First-principles data

crystal, symmetry, case, functional, remark, result
alpha-ThSi2-type lanthanum digermanide, I4_1/amd, "+1.5% [001] uniaxial strain, lateral dimensions fixed", r²SCAN, without LO-TO splitting, highest phonon wavenumber at q = 0 (without LO–TO splitting) 196 cm^-1
ScMo5, C2/m, biaxially strained by -1.5% in the (001) plane, WC, -, DOS near EF (about ±0.2 eV) 0.698 states/eV per atom; strain energy 9.761 meV atom⁻¹; direction-averaged in-plane stress σip (positive for tension) -6.496 GPa
La2Mn2O3S2, I4/mmm, -, PET-OMat-S (machine-learned potential), -, modulus of rigidity (Hill average) 40.56 GPa; polycrystalline Young's modulus (Hill) 103.8 GPa; ν_VRH 0.280; polycrystalline longitudinal elastic wave velocity vl 5.017 km s⁻¹; polycrystalline transverse sound velocity 2.773 km s⁻¹; Debye temperature ΘD from the average sound velocity 354.4 K
CuCOBr, Pmn2_1, -, r2SCAN+D3(BJ)+SOC, -, volume per atom 19.5 Å^3/atom
CuAuSn, R-3m, -, HSE06, -, enthalpy of formation -0.01 eV/atom
Ca3SeO6, R-3, -, PET-OMat-S+D3(BJ) (machine-learned potential), without LO-TO splitting, highest phonon wavenumber at q = 0 (without LO–TO splitting) 714 cm^-1
NaInSiF6, P312, -, r²SCAN, -, hole conductivity effective mass (directional harmonic mean) 1.639 m_e
Lu4C2SSe, P-6m2, -, PET-OMAD-S (machine-learned potential), without LO-TO splitting, highest phonon wavenumber at q = 0 (without LO–TO splitting) 498 cm^-1